Computed values

monoclinic hafnium oxide, S substitutional on O (S_O), +4 charge state, on the oxygen site with 3 hafnium neighbors between 2.04 and 2.14 Å by r2SCAN (remark: such values missed their lab check; metastable, as the same atoms form a lower defect) -> initial-state O 1s core-level binding energy shift relative to the pristine crystal for an atom 2.8 Å from the defect center (higher value of 2 inequivalent site types at that distance) 0.96 eV, initial-state O 1s core-level shift ΔEB with respect to the perfect crystal for the atom at 2.9 Å from the defect centre 1.05 eV, initial-state O 1s core-level shift ΔEB with respect to the perfect crystal for the atom at 3.1 Å from the defect centre 0.87 eV, initial-state O 1s core-level shift ΔEB with respect to the perfect crystal for the atom at 3.6 Å from the defect centre 0.83 eV, initial-state O 1s core-level shift ΔEB with respect to the perfect crystal for the atom at 3.7 Å from the defect centre 0.79 eV, initial-state O 1s core-level shift ΔEB with respect to the perfect crystal for the atom at 4.1 Å from the defect centre 1.07 eV
beta-Ga2O3 (C2/m), Al on Ga's site next to Li on Ga's site, charge -2, on the Ga site with 6 O at 1.94 to 2.07 Å by r2SCAN (remark: such values missed their lab check) -> initial-state O 1s core-level shift ΔEB with respect to the perfect crystal for the atom at 1.2 Å from the defect centre -1.98 eV, initial-state O 1s core-level shift ΔEB with respect to the perfect crystal for the atom at 1.5 Å from the defect centre -1.55 eV, initial-state O 1s core-level shift ΔEB with respect to the perfect crystal for the atom at 2.4 Å from the defect centre -0.78 eV, initial-state O 1s BE shift vs. pristine bulk (one atom at 2.5 Å from the defect center, lower-valued of 2 distinct environments there) -1.64 eV, initial-state O 1s core-level binding energy shift relative to the pristine crystal for an atom 2.5 Å from the defect center (higher value of 2 inequivalent site types at that distance) -0.86 eV, initial-state O 1s core-level shift ΔEB with respect to the perfect crystal for the atom at 2.6 Å from the defect centre -1.41 eV
monoclinic zirconia (P2₁/c, monoclinic), Cl-La pair (Cl_O–La_Zr), 0 charge state, on the oxygen site with 3 zirconium neighbors between 2.05 and 2.16 Å by r2SCAN (remark: such values missed their lab check) -> initial-state contribution to the O 1s XPS binding-energy shift from the pristine crystal, averaged over 3 atoms 2.3 Å from the defect centre -0.16 eV, initial-state O 1s core-level shift ΔEB with respect to the perfect crystal for the atom at 2.7 Å from the defect centre -0.28 eV, initial-state O 1s core-level shift ΔEB with respect to the perfect crystal for the atom at 3.0 Å from the defect centre -0.08 eV, O 1s BE shift vs. the defect-free crystal in the initial-state approximation (single atom 3.5 Å from the defect centre, 3rd highest in value of 3 environments at this distance) -0.27 eV, initial-state O 1s BE shift vs. pristine bulk (2-atom average, 3.5 Å from defect center, 2nd highest value of 3 site types there) -0.12 eV, initial-state O 1s ΔBE referenced to the defect-free host (1 atom, distance to defect center 3.5 Å, algebraic maximum over 3 nonequivalent sites at that distance) -0.05 eV